{"compound": "nickel", "system": "neutral vacancy, 27-atom cell", "method": "LDA", "DOS near EF (about ±0.4 eV) [states/eV per atom]": 1.569, "spin polarisation near the Fermi level [%]": -58.29, "total spin moment per cell [μB]": 16.11, "maximum site-projected spin moment [μB]": 0.644}
{"compound": "hexagonal ordered Ta0.5Nb0.5N", "space_group": "P-6, no. 174", "system": "N-site P (next to 2 Nb and 3 Ta), 1 in 18", "method": "GGA-PBEsol", "DOS near EF (about ±0.4 eV) [states/eV per atom]": 0.149}
{"compound": "tetragonal RbWN2F", "space_group": "P4/mmm, no. 123", "system": "N-site C, 25% C", "method": "GGA-PBEsol", "DOS near EF (about ±0.4 eV) [states/eV per atom]": 0.310}
{"compound": "orthorhombic zirconium diphosphide", "space_group": "Pnma, no. 62", "method": "GGA-PBE", "DOS near EF (about ±0.4 eV) [states/eV per atom]": 0.183}
{"compound": "orthorhombic HfMoAs2", "space_group": "Imm2, no. 44", "system": "As-site Sb (next to 2 Hf and 4 Mo), 1 in 18", "method": "r²SCAN", "remark": "doubtful: the average over energy may be far from the value at the Fermi level itself, and can even change the other way", "DOS near EF (about ±0.4 eV) [states/eV per atom]": 0.238}
{"compound": "fluorite-type cobalt disilicide", "system": "Co-site Al, 1 in 8", "method": "r2SCAN+rVV10", "DOS near EF (about ±0.4 eV) [states/eV per atom]": 0.233}
{"compound": "TaMoS2Se2", "space_group": "P-6m2", "system": "Sb substituting for Mo, 1 in 4", "method": "LDA", "remark": "doubtful", "DOS near EF (about ±0.4 eV) [states/eV per atom]": 0.536}
{"compound": "NiAs-type AlP", "space_group": "P63/mmc", "system": "Te substituting for P, under -0.5% of biaxial strain in the (0001) plane, 1 in 36", "method": "GGA-PBEsol", "remark": "doubtful", "DOS near EF (about ±0.4 eV) [states/eV per atom]": 0.153}